First-principles data

crystal  space group  case  method  remark  result
aqueous-phase reaction between HBr and Zr(OH)3(OZr(OH)3) producing ZrBr(OH)3 and Zr(OH)4  -  purely implicit solvation in pure water, undissociated molecules at 1 M  r2SCAN-D4/SMD//B3LYP-D4  checked against only a few measurements  Gibbs energy of reaction at 25 °C -36.6 kJ/mol
polar o-phase (Pca21) HfO2 containing uncompensated O vacancies at a site concentration of 6.25%  -  stress-free Hf32O60 supercell, uniform polarization switching through the Pbcm phase, oxygen passing through the cation planes  DFT (r2SCAN)  not checked against measurements  switching barrier 134.1 meV per formula unit; energy of the reversed state relative to the start, with the dopants left in place 0.0 meV per formula unit; spontaneous polarization (half the charge switched along c) 67.1 μC/cm²
NiSi2 (nickel disilicide)  No. 225  suspended (111)-oriented film, 0.62 nm in thickness,, slab of 6 atomic layers cleaved to leave Si 0.78 Å above the underlying Ni plane on each face  RPBE on rescaled r2SCAN geometries  not checked against measurements  excess energy over the bulk crystal (0 K) 0.247 eV/atom; excess energy per nominal surface area (0 K) 0.91 J/m²
low-density non-crystalline InGaZnO4 (mass density 5.24 g/cm³)  -  Ga atom (bonded to 4 O; 3.33 Å from the defect) at an O vacancy holding one H (charge +1; as H on metal; the missing O was bonded to 1 In, 1 Ga and 1 Zn; nearest metals Zn at 1.8 Å, In at 2.0 Å, Ga at 2.8 Å, Zn at 3.0 Å and Zn at 3.3 Å)  DFT (r2SCAN)  such values missed their lab check; a learned potential made the glass; the structure isn't a minimum in HSE06  quadrupole coupling C_Q of ⁷¹Ga 13.5 MHz; field-gradient asymmetry η 0.60
amorphous In-Ga-Zn oxide (In:Ga:Zn = 5:1:3)  -  O atom (bonded to 2 In and 1 Ga; 2.83 Å from the defect) at an O vacancy (charge +2; the missing O was bonded to 1 Ga and 2 Zn; nearest metals Zn at 2.4 Å, Zn at 2.5 Å, Ga at 2.7 Å, In at 2.9 Å and Ga at 3.4 Å)  HSE06 on r2SCAN geometries  such values missed their lab check; a learned potential made the glass  quadrupole coupling C_Q of ¹⁷O 5.70 MHz
free-standing Hf0.5Zr0.5O2 slab (parent phase: monoclinic P21/c, orientation: (-111), cation layers: 5)  -  alternating Hf and Zr planes, 6 H2O adsorbed per 44 Å² cell on each surface  r2SCAN+rVV10  the same calculation in HSE06 missed its lab check; some molecules are loosely bound and turn easily; sensitive to the arrangement of H; the k-mesh can miss a band edge  ionisation energy (from the bulk band edge, face with the higher vacuum level) 5.61 eV; ionisation energy (from the bulk band edge, face with the lower vacuum level) 5.56 eV
reaction Ti(N(CH3)2)(NH2)* → Ti(N(CH3)2)(NH)* + H* on N/Ti-terminated TiN(100)  -  -  harmonic transition-state theory on optB88-vdW//rev-vdW-DF2  the same calculation in rev-vdW-DF2 missed its lab check on barriers; the barrier may be too low, as DFT didn't follow the whole path  log10 of the forward rate constant in s⁻¹ (200 °C) 5.3; log10 of the forward rate constant in s⁻¹ (300 °C) 6.7; log10 of the forward rate constant in s⁻¹ (400 °C) 7.6; log10 of the backward rate constant in s⁻¹ (300 °C, per site at unit coverages) 10.4
hydroxylated α-cristobalite SiO2(101) (4.9 OH/nm², single silanols)  -  etch step (*O)SiF3 + HF(g) → *OH + SiF4(g) (HF breaking the last Si-O back bond), in-plane cell area of 1.63 nm²  r2SCAN+rVV10  charges from the smooth valence density  Bader charge of the reacting O atom at the transition state -1.56 e; Bader charge of the reacting Si atom at the transition state 3.29 e; Bader charge of the reacting F atom at the transition state -0.79 e; Bader charge of the reacting H atom at the transition state 0.70 e
clean W(110)  -  reaction Hf(MeCp)2Me(OMe) → Hf(MeCp)2(OMe)* + Me* (Hf(MeCp)2Me(OMe) = methoxo(methyl)bis(methylcyclopentadienyl)hafnium) at a full inhibitor layer of pyridine (bound by pyridine → C5H4N* + ½ H2; 4.7 per nm²), less one molecule per cell,, 1.48 nm² periodic slab, gas held at 10 Pa  transition-state theory on rev-vdW-DF2//r2SCAN+rVV10  not checked against measurements; a product has no bond to the surface, and might desorb; the product can fall back, so it assumes a further step that takes 1 s; with estimated vibrations  log10 of the net rate per site in s⁻¹, ignoring competing reactions (150 °C) -18.0; log10 of the net rate per site in s⁻¹, ignoring competing reactions (250 °C) -17.2; log10 of the net rate per site in s⁻¹, ignoring competing reactions (350 °C) -17.2
reaction Ti(N(CH3)2)2Cl2(g) + 2 SiH3CH3(g) → TiSi2(s) + 2 CH3NCH2(g) + 2 H2(g) + 2 CH4(g) + 2 HCl(g)  -  -  rev-vdW-DF2  this method missed its lab check, putting depositions too far uphill  electronic reaction energy 3.61 eV; reaction free energy with each gas at 1 bar (200 °C) 0.44 eV; reaction free energy with each gas at 1 bar (300 °C) -0.15 eV; reaction free energy with each gas at 1 bar (400 °C) -0.75 eV
amorphous In-Ga-Zn oxide (In:Ga:Zn = 3:1:1)  -  O atom (neighbours Ga at 1.85 Å (which has 4 O), In at 2.09 Å (6 O), In at 2.10 Å (6 O)), defect-free, quenched sample 1  HSE06 ΔSCF on r2SCAN geometries  not checked against measurements; a learned potential made the glass  core-level O 1s binding-energy shift (relative to its element's mean in the defect-free film) -0.35 eV
a free-standing (011) film of 8 cation layers cut from monoclinic (P21/c) HfO2  -  at +3% biaxial strain, bare  r2SCAN+rVV10  not checked against measurements  mean bond length in cation layer 1 (counted from the surface, mean of both faces) 2.059 Å; mean bond length in cation layer 2 (counted from the surface, mean of both faces) 2.128 Å; mean bond length in cation layer 3 (counted from the surface, mean of both faces) 2.128 Å; mean bond length in cation layer 4 (counted from the surface, mean of both faces) 2.139 Å